- ZnHfN2 (space group I-42d), holes: r2SCAN with spin–orbit coupling thermopower S with 1e+18 carriers/cm³ at 600 K 803 μV/K, thermopower S with 1e+19 carriers/cm³ at 600 K 605 μV/K, thermopower S with 1e+20 carriers/cm³ at 600 K 407 μV/K, thermopower S with 1e+21 carriers/cm³ at 600 K 213 μV/K